PBEsol+DMFT gives F5FeTl2 (P4/mmm, No. 123) a largest long-lived d-shell local moment in the paramagnetic state of 4.796 μB and a max. instantaneous d moment of 4.815 μB.
PBEsol+DMFT gives AlPd3 (Pm-3m, No. 221) a largest long-lived d-shell local moment in the paramagnetic state of 0.043 μB, a max. instantaneous d moment of 0.697 μB and a QP mass enhancement of 1.067.
r²SCAN+rVV10 predicts that Al2FeMgRh4 (P4/mmm, No. 123) has a computed bandgap of 0.00 eV.
PBEsol+DMFT gives C5MoSi4 (R3m, No. 160) a largest long-lived d-shell local moment in the paramagnetic state of 0.127 μB, a max. instantaneous d moment of 1.743 μB and a QP mass enhancement of 1.121.
HSE06 predicts that AgPt6Sc (P4/mmm, No. 123) (biaxially strained by +1.6% in the (001) plane, cell otherwise fixed) has a mean density of states in a window of roughly ±0.2 eV centred on EF of 0.797 states/eV per atom, an E(ε) − E(0) of 11.50 meV per atom and a mean in-plane stress σ∥ (positive = tensile) of 6.724 GPa.
r²SCAN gives BaCo4P8Sr (P4/mmm, No. 123) ((001)-plane biaxial strain: +3%) a strain along the (001) plane normal of -1.863 %.
r²SCAN+D3(BJ) predicts that C18H10Cl2O2S2 (P-1) (-3.6% uniaxial strain along [100]) has a d_max from H to its first coordination shell of 1.091 Å.
r²SCAN predicts that In8Mn3Nb (P3m1, No. 156) (P = 10 GPa) has a net magnetic moment μ of 0.95 μB/atom.
PBEsol+DMFT gives cubic CNb a largest long-lived d-shell local moment in the paramagnetic state of 0.036 μB, a max. instantaneous d moment of 1.653 μB and a QP mass enhancement of 1.058.
r²SCAN predicts that Na2CdSnSSe3 (Cm) has a GH of 6.83 GPa, a modulus of elasticity (Hill average) of 19.15 GPa, a Poisson's ratio νH in the Hill approximation of 0.401, a polycrystalline longitudinal sound velocity of 3.280 km/s and a polycrystalline transverse sound velocity of 1.334 km/s.
SevenNet-l3i5 (machine-learned potential) gives BaCdP2Sr (Cmc21, No. 36) a bulk modulus B of 41 GPa.
PET-MAD-S 1.6 (machine-learned potential) gives N2Sr3 (R-3c, No. 167) a bulk modulus B of 55 GPa.
r²SCAN+rVV10 predicts that CuIn2Ni2Sn (P-6m2, No. 187) has a mean density of states in a window of roughly ±0.2 eV centred on EF of 0.546 states/eV per atom.
PBEsol gives CCoHo (P42/mmc, No. 131) (P = 5 GPa) a volumetric strain of -3.407 %.
PET-OMAD-S (machine-learned potential) gives Ba4In (I4/m, No. 87) (remark: without LO-TO splitting) a highest-frequency Γ mode without LO–TO splitting of 92 cm-1.
HSE06 predicts that O5Ta2 (C2/m, No. 12) (ε_[001] = +1.6%, uniaxial) has a d_max from Ta to its first coordination shell of 2.067 Å and a mean transverse normal strain of -0.326 %.
PBEsol gives Al2CuNi5 (I4/mmm, No. 139) an E_f of -0.43 eV per atom.
PET-MAD-S 1.6 (machine-learned potential) gives O3SnSr (R-3, No. 148) a bulk modulus B of 124 GPa.
Stillinger-Weber (force field) gives S2SeZn3 (P-4m2, No. 115) a volume of 20.8 Å^3/atom.
PET-OMat-S (machine-learned potential) gives IrNi2PtSc2 (C2/m, No. 12) a volume of 15.4 Å^3/atom.
r²SCAN predicts that Ag3Co5 (Pmm2, No. 25) has a volume of 13.6 Å^3/atom.
PBEsol predicts that NiIrCu6 (P4/mmm) (+2% biaxial strain in the (001) plane, other dimensions held) has a computed bandgap of 0.00 eV.
PBEsol+DMFT gives Cu3Ni3Pt (R3m, No. 160) a largest long-lived d-shell local moment in the paramagnetic state of 0.412 μB, a max. instantaneous d moment of 1.037 μB and a QP mass enhancement of 2.188.
PET-OMAD-S (machine-learned potential) predicts that AgAl4Ca2Pd3 (P-4m2, No. 115) has a GH of 21.37 GPa, a modulus of elasticity (Hill average) of 59.21 GPa, a single-crystal elastic constant C11 of 106.4 GPa, a single-crystal elastic constant C12 of 63.92 GPa, a single-crystal elastic constant C13 of 81.77 GPa and a single-crystal elastic constant C33 of 116.5 GPa.